Computed values

Compound	Case	Method	Remark	Core-level Ni 2p3/2 binding energy (from the Fermi level, calibrated to one measured line) [eV]
clean (010)-oriented NiSi surface (Pnma convention, b shorter than a and c)	surface Ni atom (bonded to 4 Si, and to C and Ni of the adsorbate; 0.3 Å above the adsorbate-free surface's top heavy atom) beside intact adsorbed Ni(CO)4, coverage 0.89 per nm²	r2SCAN ΔSCF on r2SCAN+rVV10 geometries	its lab check passed, but had no case like this; the thin slab distorts; the surface is metastable, as it has a lower form; partly dissociated, with a bond stretched by over 18%; its calibration, in a metal, may not carry over; at best metastable, as a reacted form is lower	853.79